{"compound": "perovskite CaPbO3", "method": "PBEsol", "calculated band gap [eV]": 1.0}